Calculated properties

According to DFT (r2SCAN), Fe5B6 (Cmmm) has a largest local moment of 1.90 Bohr magnetons, a saturation magnetisation μ_0M_s of 1.22 T, a magnitude of the spin polarisation of the Fermi-level density of states of 45 % and an energy by which FM order is favored over the best competing order of 7 meV per magnetic atom.

At the hybrid DFT (HSE06) level, Ag2MgGeS4 (P-42m) shows a computed E_g^dir of 1.81 eV and a computed band gap with SOC of 1.66 eV.

At the DFT (r2SCAN) level, Si2BP (Pmm2) shows a computed VBM–CBM gap of 0.00 eV.

According to DFT (r2SCAN), TiCo7 (Fm-3m) has a mean atomic volume of 11.3 A^3/atom.

According to DFT-PBEsol, Co2(AsO4)Cl (P21/m) has an E_form of -0.92 eV atom⁻¹.

According to PBEsol+DMFT at 600 K, paramagnetic, Sr2Ru2O7 (Fd-3m) has a largest single-axis instantaneous local moment from dynamical mean-field theory of 2.53 Bohr magnetons, a largest long-lived local moment along one axis in paramagnetic DMFT of 2.15 Bohr magnetons and a DMFT band gap in the paramagnetic phase of 0.0 eV.

According to DFT (r2SCAN), TaNb3Ni2 (Fmm2) has an E_form of -0.19 eV atom⁻¹.

According to DFT (r2SCAN), FeSiB (Pnnm) has a computed VBM–CBM gap of 0.00 eV.